Computed values

HfSnSi2O8 in Immm was studied in PBEsol (remark: doubtful: the cell and its end members may not have kept one structure), where its energy of mixing from SnSiO4 and HfSiO4 in the Cmmm structure equals 6.900 meV/atom.